r2SCAN run on a-In-Zn-O (cation ratio In:Zn = 1:1), O atom (bonded to 1 In and 3 Zn; 2.95 Å from the defect) at an O vacancy holding one H (charge +1; as H on metal; the missing O was bonded to 3 In and 1 Zn; nearest metals Zn at 2.0 Å, In at 2.2 Å, In at 2.2 Å, In at 2.7 Å and Zn at 3.3 Å) (remark: not checked against measurements; a learned potential made the glass; without the cell's charged background, about 0.2 eV higher per unit of positive charge; with the core hole its sign may differ) finished: initial-state ΔBE(O 1s) vs. the O mean in the defect-free film = -0.13 eV, defect-induced initial-state shift in the O 1s binding energy of the same atom = 0.08 eV
HSE06 run on Li-substituted wurtzite Zn0.67Mg0.33O, 8.33% on cation sites, with 4.17% of O sites vacant to compensate, stress-free, Zn28Mg16Li4O46 SQS supercell, one configuration (remark: not checked against measurements) finished: a lattice parameter = 3.268 Å, c = 5.171 Å
CCSD(T)//ωB97X-D3(BJ) run on gaseous ZnCl2(AsH3), name: (arsine)dichlorozinc (remark: not checked against measurements) finished: ionisation energy (vertical) = 10.51 eV, vertical first electron affinity = 0.25 eV, adiabatic electron affinity = 0.86 eV, first VDE of the corresponding monoanion = 2.26 eV
LAK + Landauer transport run on hcp Ru(0001) / Al-terminated Cmmm Al2Ti(001) junction, written bottom/top, 15:4 surface unit cells matched, mismatch strain up to 1.8%, each crystal twisted by 13° from the previous one (close-packed rows) (remark: the same calculation in r2SCAN missed its lab check on sharp joins of pure metals; an idealized interface) finished: specific resistance = 3.78 fΩ m², R̄ (incident from bottom Ru) = 89.3 %, R̄ (incident from the upper Al2Ti) = 47.0 %, G/A (Landauer) = 0.1803 ×10¹⁵ S/m²
scalar-relativistic Hartree-Fock run on isolated Sr⁰–Hf⁰ atom pair, lowest electronic state found, head-on collision, vs. center-of-mass energy (remark: not checked against measurements; lacks spin-orbit coupling, which matters here) finished: r_min at 1 eV = 2.630 Å, r_min at 3 eV = 2.281 Å, r_min at 10 eV = 1.859 Å, r_min at 30 eV = 1.531 Å, r_min at 100 eV = 1.204 Å
ωB97M-V/SMD//B3LYP-D4 run on first transition state in the aqueous cleavage of the Si-O bond of Si(NHSiH3)2(OH)-OSiH3 (a cluster model of silicon oxynitride) by HF, 3 further explicit waters, etchant at 1 mol/L, associative path; at this point: Si-F forms and 2 H transfers finished: Wiberg bond order (WBO) of the silicon–oxygen bond to the leaving group = 0.60, partial charge on the central Si from IAO population analysis = 1.81 e, net atomic charge of the leaving O from IAO population analysis = -1.02 e, bond order (Wiberg) of the nascent Si–F bond = 0.21
PBEsol run on one Ru atom coadsorbed with 0.25 monolayer of O on Cu(111) (remark: the same calculation in r2SCAN+rVV10 missed its lab check on metal adatoms; the adatom is metastable, as it's lower once it enters or rearranges the surface; the added element's arrangement is assumed) finished: energy of adsorption from the free atom (negative for stable adsorption) = -6.038 eV
r2SCAN+rVV10 run on single Ni atom on freestanding pristine monolayer ZrS2 in the 1T phase, adsorption geometry, 48-atom sheet under periodic boundary conditions finished: highest occupied level relative to vacuum on the atom side = -6.20 eV, LUMO level, with the atom-side vacuum level as zero = -5.17 eV
LAK on r2SCAN geometries run on amorphous InGaZnO4 (a-InGaZnO4), Ga atom (bonded to 4 O; 3.26 Å from the defect) at an O vacancy holding one H (charge +1; as H on metal; the missing O was bonded to 1 In and 3 Zn; nearest metals Zn at 1.8 Å, Zn at 2.0 Å, In at 2.2 Å, Zn at 2.6 Å and Ga at 3.3 Å) (remark: such values missed their lab check; a learned potential made the glass; the sign means little, as η is near 1) finished: C_Q(⁷¹Ga) = 10.6 MHz
r2SCAN+rVV10 run on atomic F adsorbed on α-cristobalite SiO2(101) with 4.9 F per nm², surface coverage 0.61 /nm² (remark: a bond of the surface opens) finished: minimum F-Si distance between adsorbate F and surface Si = 1.57 Å
PBEsol ΔSCF on r2SCAN+rVV10 geometries run on Ru(0001), with a full layer of H in fcc hollows, surface Ru atom (bonded to 2 H and 9 Ru, and to C of the adsorbate; level with the adsorbate-free surface's top heavy atom; one of 3 alike) beside intact adsorbed CH2, coverage 0.99 per nm² (remark: a bond of the surface opens) finished: Ru 3d5/2 core-electron binding energy (CEBE) from EF on a scale anchored to one measured line = 279.91 eV, Ru 3d5/2 relative binding energy (substrate line set to zero) = -0.08 eV
B2GP-PLYP-D3(BJ)//ωB97X-D3(BJ) run on gas-phase dissociative electron attachment e⁻ + GaMe2 → GaMe + CH3⁻ (remark: not checked against measurements) finished: 0 K thermochemical threshold energy = 1.43 eV